Crystal; Space group; Case; Functional; Remark; Result
LaY2AlO6; R3; N substituting for O (next to 1 Al, 1 La and 2 Y), 8.33% N; DFT-r2SCAN; -; "net spin moment of the cell 1 μB; largest spin moment on one atom 0.535 μB"
ZrVF₆; I4/mmm; substitutional titanium impurity at the vanadium site, site fraction 1/4; DFT-r2SCAN; -; "net spin moment of the cell 1 μB; largest spin moment on one atom 2.171 μB"
Cs2LiLuCl6; Fm-3m; Ce substituting for Lu, 1 in 4; DFT-PBE; -; "net spin moment of the cell 1 μB; largest spin moment on one atom 0.989 μB"
GaFeO₃; R32; substitutional cadmium impurity at the gallium site, site fraction 1/8; DFT-PBE; not the ground state; "net spin moment of the cell 31 μB; largest spin moment on one atom 3.919 μB"
RuCo₃Si₄; R3; substitutional platinum impurity at the cobalt site, site fraction 1/12; DFT-PBE; -; "net spin moment of the cell 2.613 μB; largest spin moment on one atom 0.299 μB"
SrBiO₂Cl; Cmcm; substitutional selenium impurity at the chlorine site, 16.7% Se substitution; DFT-PBEsol; -; "net spin moment of the cell 1 μB; largest spin moment on one atom 0.402 μB"
BiTeCl; P63mc; neutral Cl interstitial, under +1.6% of biaxial strain in the (0001) plane (on the ordered crystal's own axes), 24-atom cell; PBEsol+D3; doubtful; "net spin moment of the cell 0.448 μB; largest spin moment on one atom 0.047 μB"
Ge7Si; P3m1; Ga substituting for Ge (site 2 of 7), 14.3% Ga; B3LYP; doubtful; "net spin moment of the cell 0.125 μB; largest spin moment on one atom 0.048 μB"
GaAlP₂; P3m1; neutral gallium-site vacancy, 36-site supercell; DFT-r2SCAN; doubtful: the moment doesn't fit the electron count, so bands are partly filled on this k-mesh; "net spin moment of the cell 1.222 μB; largest spin moment on one atom 0.241 μB"
YLuTa₂O₈; P2; substitutional hafnium impurity at the tantalum site (site 2 of 2), site fraction 1/4; vdW-DF-C09; -; "net spin moment of the cell 0.981 μB; largest spin moment on one atom 0.222 μB"
Cu2FeSnS4; Fmm2; Pd substituting for Cu, 1 in 8; DFT-PBEsol; doubtful; "net spin moment of the cell 0.007 μB; largest spin moment on one atom 2.735 μB"
In₃GaO₆; R3; neutral indium-site vacancy (site 1 of 3), 40-site supercell; DFT-PBE; -; "net spin moment of the cell 3 μB; largest spin moment on one atom 0.429 μB"
CuAlCl4; P-42c; neutral Cu interstitial, 24-atom cell; DFT-r2SCAN; -; "net spin moment of the cell 1 μB; largest spin moment on one atom 0.170 μB"
Li₂MnN₂; P-3m1; substitutional carbon impurity at the nitrogen site, 6.25% C substitution; DFT-PBEsol; -; "net spin moment of the cell 23 μB; largest spin moment on one atom 2.458 μB"
Mg₃ZnS₃O; Amm2; neutral magnesium-site vacancy (next to 2 O), 32-site supercell; DFT-r2SCAN; doubtful; "net spin moment of the cell 0.471 μB; largest spin moment on one atom 0.063 μB"
bütschliite K₂CaC₂O₆; -; substitutional barium impurity at the potassium site, site fraction 1/8; revPBE+D3(BJ); doubtful; "net spin moment of the cell 0.249 μB; largest spin moment on one atom 0.020 μB"
lead(II) oxide; -; neutral lead-site vacancy in a sheet, 36-site supercell; DFT-r2SCAN; -; "net spin moment of the cell 2 μB; largest spin moment on one atom 0.134 μB"
ScInAl₂O₆; R3; substitutional titanium impurity at the aluminum site (site 1 of 2), site fraction 1/8; DFT-r2SCAN; doubtful; net spin moment of the cell 1 μB
wollastonite (calcium metasilicate); P-1; substitutional gallium impurity at the silicon site (site 2 of 3), site fraction 1/6; r2SCAN+rVV10; -; "net spin moment of the cell 1 μB; largest spin moment on one atom 0.197 μB"
GeSi₃O₈; C2/m; substitutional boron impurity at the silicon site (site 2 of 2), site fraction 1/9; vdW-DF; doubtful: the moment doesn't fit the electron count, so bands are partly filled on this k-mesh; "net spin moment of the cell 0.708 μB; largest spin moment on one atom 0.202 μB"
Hf₃ZrS₇Se; P1; substitutional niobium impurity at the hafnium site (site 2 of 3), site fraction 1/6; DFT (LDA); doubtful: the moment doesn't fit the electron count, so bands are partly filled on this k-mesh; "net spin moment of the cell 0.659 μB; largest spin moment on one atom 0.310 μB"
MgZn2O3; R3; neutral Mg vacancy (site 1 of 2), 24-atom cell; DFT-PBE; doubtful: the moment doesn't fit the electron count, so bands are partly filled on this k-mesh; "net spin moment of the cell 1.84 μB; largest spin moment on one atom 0.299 μB"
GeAsSe; -; substitutional indium impurity at the germanium site (site 2 of 2) in a sheet, site fraction 1/8; r2SCAN+D3(BJ); doubtful; net spin moment of the cell 1 μB
SiS2-type beryllium chloride; -; substitutional selenium impurity at the chlorine site, 25% Se substitution; PBE+D3(BJ); -; "net spin moment of the cell 1 μB; largest spin moment on one atom 0.511 μB"
Ru2CoSn; Fm-3m; Mn substituting for Ru, 1 in 16; DFT-PBE; doubtful; net spin moment of the cell 28.2 μB
Ga₃AlAs₄; P3m1; neutral arsenic-site vacancy (site 4 of 4), 32-site supercell; rev-vdW-DF2; doubtful; "net spin moment of the cell 0.001 μB; largest spin moment on one atom 0.000 μB"
ScIn3N4; P4/mmm; neutral In vacancy (site 2 of 2), under -3% of biaxial strain in the (001) plane, 32-atom cell; DFT-PBE; doubtful: the moment doesn't fit the electron count, so bands are partly filled on this k-mesh; "net spin moment of the cell 1.264 μB; largest spin moment on one atom 0.145 μB"
ilmenite-type lithium niobate; R-3; neutral niobium-on-lithium antisite defect, 40-site supercell; DFT-PBE; -; "net spin moment of the cell 2.001 μB; largest spin moment on one atom 0.743 μB"
WMoS₂Se₂; P3m1; substitutional bromine impurity at the sulfur site (next to 3 Mo), site fraction 1/8; DFT-r2SCAN; doubtful; "net spin moment of the cell 0.080 μB; largest spin moment on one atom 0.024 μB"
Sr₂FeH₆; Fm-3m; neutral iron-site vacancy, 36-site supercell; DFT-PBEsol; -; "net spin moment of the cell 2 μB; largest spin moment on one atom 0.716 μB"
In₆PAs₅; P3m1; neutral arsenic-site vacancy (site 4 of 5), 36-site supercell; DFT-PBEsol; doubtful: the moment doesn't fit the electron count, so bands are partly filled on this k-mesh; "net spin moment of the cell 0.617 μB; largest spin moment on one atom 0.037 μB"
orthorhombic BaCl2; Pnma; neutral Ba vacancy, 24-atom cell; DFT-PBE; -; net spin moment of the cell 1.998 μB